First-principles data

Within sX-LDA, TlCdCrBr6 in P312 is found to have a highest spin moment of any atom of 3.408 μB.

Within HISS, monoclinic Sn$_{2}$MnSe$_{3}$S$_{3}$ in Cm is found to have a highest spin moment of any atom of 3.971 μB.

Within HSE06, In2VF6 in C2/m is found to have a highest spin moment of any atom of 1.048 μB.

Within HSE06, triclinic CuMnGaS$_{3}$ in P1 (parallel spins) is found to have a highest spin moment of any atom of 4.412 μB.

Within LDA, orthorhombic Cu$_{3}$TeF$_{8}$ in C222 (in the unit cell of Ag$_{3}$TeF$_{8}$) (remark: doubtful: it relaxed to a cell whose proportions differ from the given one's by over 8%) is found to have a highest spin moment of any atom of 0.307 μB.

monoclinic SrMg$_{2}$NiF$_{8}$ in P2/m (parallel spins) was studied in M05, where its highest spin moment of any atom equals 1.775 μB.

Within PBEsol+SOC, NdPd2Sn2 in I4/mmm (-3% uniaxial strain along [100], other dimensions held) is found to have a highest spin moment of any atom of 3.127 μB and a max. abs. orbital moment on a single atom of 2.318 μB.

Within PBEsol, tetragonal Ti$_{8}$CoPd$_{3}$ in P4/mmm (+2% equibiaxial strain in (110)) (remark: doubtful) is found to have a highest spin moment of any atom of 0.571 μB.